Relaxed structures from a DFT study of TaAl3 (I4/mmm); D022 structure, in compression along [100]

They can include metastable forms, forms that only their symmetry keeps from distorting, and reference structures, such as a clean host or a free molecule. Many lattices were held, and may come from another functional.

The crystal (TaAl3), relaxed in r2SCAN with its compressive strain held at 0.8% and its other strains free:
{"group": "Immm", "cell": {"a": 3.802, "b": 3.844, "c": 8.506}, "sites": [["Al", "2c", 0, 0, 0.5], ["Al", "4j", 0, 0.5, 0.2501], ["Ta", "2a", 0, 0, 0]]}

The crystal (TaAl3), relaxed in r2SCAN with its compressive strain held at 2% and its other strains free:
{"group": "Immm", "cell": {"a": 3.756, "b": 3.861, "c": 8.521}, "sites": [["Al", "2c", 0, 0, 0.5], ["Al", "4j", 0, 0.5, 0.2502], ["Ta", "2a", 0, 0, 0]]}

The crystal (TaAl3), relaxed in r2SCAN with its compressive strain held at 4% and its other strains free:
{"group": "Immm", "cell": {"a": 3.68, "b": 3.891, "c": 8.552}, "sites": [["Al", "2c", 0, 0, 0.5], ["Al", "4j", 0, 0.5, 0.2504], ["Ta", "2a", 0, 0, 0]]}

The crystal (TaAl3), relaxed in r2SCAN with its compressive strain held at 6% and its other strains free:
{"group": "Immm", "cell": {"a": 3.603, "b": 3.923, "c": 8.586}, "sites": [["Al", "2c", 0, 0, 0.5], ["Al", "4j", 0, 0.5, 0.2508], ["Ta", "2a", 0, 0, 0]]}

The crystal (TaAl3), relaxed in r2SCAN with its compressive strain held at 8% and its other strains free:
{"group": "Immm", "cell": {"a": 3.526, "b": 3.964, "c": 8.631}, "sites": [["Al", "2c", 0, 0, 0.5], ["Al", "4j", 0, 0.5, 0.2511], ["Ta", "2a", 0, 0, 0]]}

The crystal (TaAl3), relaxed in r2SCAN with its compressive strain held at 10% and its other strains free:
{"group": "Immm", "cell": {"a": 3.45, "b": 4.01, "c": 8.684}, "sites": [["Al", "2c", 0, 0, 0.5], ["Al", "4j", 0, 0.5, 0.2513], ["Ta", "2a", 0, 0, 0]]}

The crystal (TaAl3), relaxed in r2SCAN with its compressive strain held at 11% and its other strains free:
{"group": "Immm", "cell": {"a": 3.411, "b": 4.045, "c": 8.714}, "sites": [["Al", "2c", 0, 0, 0.5], ["Al", "4j", 0, 0.5, 0.2511], ["Ta", "2a", 0, 0, 0]]}

The crystal (TaAl3), relaxed in r2SCAN with its compressive strain held at 14% and its other strains free:
{"group": "Immm", "cell": {"a": 3.296, "b": 4.191, "c": 8.832}, "sites": [["Al", "2c", 0, 0, 0.5], ["Al", "4j", 0, 0.5, 0.2501], ["Ta", "2a", 0, 0, 0]]}

The crystal (TaAl3), relaxed in r2SCAN with its compressive strain held at 13% and its other strains free:
{"group": "Immm", "cell": {"a": 3.335, "b": 4.124, "c": 8.786}, "sites": [["Al", "2c", 0, 0, 0.5], ["Al", "4j", 0, 0.5, 0.2506], ["Ta", "2a", 0, 0, 0]]}

The crystal (TaAl3), relaxed in r2SCAN with its compressive strain held at 12.5% and its other strains free:
{"group": "Immm", "cell": {"a": 3.354, "b": 4.102, "c": 8.766}, "sites": [["Al", "2c", 0, 0, 0.5], ["Al", "4j", 0, 0.5, 0.2508], ["Ta", "2a", 0, 0, 0]]}

The crystal (TaAl3), relaxed in r2SCAN with its compressive strain held at 12% and its other strains free:
{"group": "Immm", "cell": {"a": 3.373, "b": 4.081, "c": 8.748}, "sites": [["Al", "2c", 0, 0, 0.5], ["Al", "4j", 0, 0.5, 0.2509], ["Ta", "2a", 0, 0, 0]]}

The crystal (TaAl3), relaxed in r2SCAN with its compressive strain held at 11.57% and its other strains free:
{"group": "Immm", "cell": {"a": 3.389, "b": 4.065, "c": 8.733}, "sites": [["Al", "2c", 0, 0, 0.5], ["Al", "4j", 0, 0.5, 0.251], ["Ta", "2a", 0, 0, 0]]}

The crystal (TaAl3), relaxed in PBEsol with its compressive strain held at 0.8% and its other strains free:
{"group": "Immm", "cell": {"a": 3.8, "b": 3.841, "c": 8.513}, "sites": [["Al", "2c", 0, 0, 0.5], ["Al", "4j", 0, 0.5, 0.2501], ["Ta", "2a", 0, 0, 0]]}

The crystal (TaAl3), relaxed in PBEsol with its compressive strain held at 2% and its other strains free:
{"group": "Immm", "cell": {"a": 3.754, "b": 3.859, "c": 8.528}, "sites": [["Al", "2c", 0, 0, 0.5], ["Al", "4j", 0, 0.5, 0.2503], ["Ta", "2a", 0, 0, 0]]}

The crystal (TaAl3), relaxed in PBEsol with its compressive strain held at 4% and its other strains free:
{"group": "Immm", "cell": {"a": 3.677, "b": 3.89, "c": 8.56}, "sites": [["Al", "2c", 0, 0, 0.5], ["Al", "4j", 0, 0.5, 0.2505], ["Ta", "2a", 0, 0, 0]]}

The crystal (TaAl3), relaxed in PBEsol with its compressive strain held at 6% and its other strains free:
{"group": "Immm", "cell": {"a": 3.6, "b": 3.924, "c": 8.596}, "sites": [["Al", "2c", 0, 0, 0.5], ["Al", "4j", 0, 0.5, 0.2509], ["Ta", "2a", 0, 0, 0]]}

The crystal (TaAl3), relaxed in PBEsol with its compressive strain held at 8% and its other strains free:
{"group": "Immm", "cell": {"a": 3.524, "b": 3.967, "c": 8.641}, "sites": [["Al", "2c", 0, 0, 0.5], ["Al", "4j", 0, 0.5, 0.2512], ["Ta", "2a", 0, 0, 0]]}

The crystal (TaAl3), relaxed in PBEsol with its compressive strain held at 10% and its other strains free:
{"group": "Immm", "cell": {"a": 3.447, "b": 4.021, "c": 8.696}, "sites": [["Al", "2c", 0, 0, 0.5], ["Al", "4j", 0, 0.5, 0.2513], ["Ta", "2a", 0, 0, 0]]}

The crystal (TaAl3), relaxed in PBEsol with its compressive strain held at 12% and its other strains free:
{"group": "Immm", "cell": {"a": 3.371, "b": 4.094, "c": 8.762}, "sites": [["Al", "2c", 0, 0, 0.5], ["Al", "4j", 0, 0.5, 0.251], ["Ta", "2a", 0, 0, 0]]}

The crystal (TaAl3), relaxed in PBEsol with its compressive strain held at 14% and its other strains free:
{"group": "Immm", "cell": {"a": 3.294, "b": 4.233, "c": 8.846}, "sites": [["Al", "2c", 0, 0, 0.5], ["Al", "4j", 0, 0.5, 0.25], ["Ta", "2a", 0, 0, 0]]}

The crystal (TaAl3), relaxed in PBEsol with its compressive strain held at 11% and its other strains free:
{"group": "Immm", "cell": {"a": 3.409, "b": 4.055, "c": 8.728}, "sites": [["Al", "2c", 0, 0, 0.5], ["Al", "4j", 0, 0.5, 0.2512], ["Ta", "2a", 0, 0, 0]]}

The crystal (TaAl3), relaxed in RPBE with its compressive strain held at 0.8% and its other strains free:
{"group": "Immm", "cell": {"a": 3.85, "b": 3.893, "c": 8.62}, "sites": [["Al", "2c", 0, 0, 0.5], ["Al", "4j", 0, 0.5, 0.2501], ["Ta", "2a", 0, 0, 0]]}

The crystal (TaAl3), relaxed in RPBE with its compressive strain held at 2% and its other strains free:
{"group": "Immm", "cell": {"a": 3.804, "b": 3.91, "c": 8.635}, "sites": [["Al", "2c", 0, 0, 0.5], ["Al", "4j", 0, 0.5, 0.2502], ["Ta", "2a", 0, 0, 0]]}

The crystal (TaAl3), relaxed in RPBE with its compressive strain held at 4% and its other strains free:
{"group": "Immm", "cell": {"a": 3.726, "b": 3.942, "c": 8.667}, "sites": [["Al", "2c", 0, 0, 0.5], ["Al", "4j", 0, 0.5, 0.2505], ["Ta", "2a", 0, 0, 0]]}

The crystal (TaAl3), relaxed in RPBE with its compressive strain held at 6% and its other strains free:
{"group": "Immm", "cell": {"a": 3.649, "b": 3.977, "c": 8.705}, "sites": [["Al", "2c", 0, 0, 0.5], ["Al", "4j", 0, 0.5, 0.2508], ["Ta", "2a", 0, 0, 0]]}

The crystal (TaAl3), relaxed in RPBE with its compressive strain held at 8% and its other strains free:
{"group": "Immm", "cell": {"a": 3.571, "b": 4.018, "c": 8.754}, "sites": [["Al", "2c", 0, 0, 0.5], ["Al", "4j", 0, 0.5, 0.2511], ["Ta", "2a", 0, 0, 0]]}

The crystal (TaAl3), relaxed in RPBE with its compressive strain held at 10% and its other strains free:
{"group": "Immm", "cell": {"a": 3.493, "b": 4.073, "c": 8.807}, "sites": [["Al", "2c", 0, 0, 0.5], ["Al", "4j", 0, 0.5, 0.2511], ["Ta", "2a", 0, 0, 0]]}

The crystal (TaAl3), relaxed in RPBE with its compressive strain held at 12% and its other strains free:
{"group": "Immm", "cell": {"a": 3.416, "b": 4.147, "c": 8.872}, "sites": [["Al", "2c", 0, 0, 0.5], ["Al", "4j", 0, 0.5, 0.2507], ["Ta", "2a", 0, 0, 0]]}

The crystal (TaAl3), relaxed in RPBE with its compressive strain held at 14% and its other strains free:
{"group": "Immm", "cell": {"a": 3.338, "b": 4.285, "c": 8.96}, "sites": [["Al", "2c", 0, 0, 0.5], ["Al", "4j", 0, 0.5, 0.2497], ["Ta", "2a", 0, 0, 0]]}

The crystal (TaAl3), relaxed in RPBE with its compressive strain held at 11% and its other strains free:
{"group": "Immm", "cell": {"a": 3.455, "b": 4.107, "c": 8.838}, "sites": [["Al", "2c", 0, 0, 0.5], ["Al", "4j", 0, 0.5, 0.2509], ["Ta", "2a", 0, 0, 0]]}
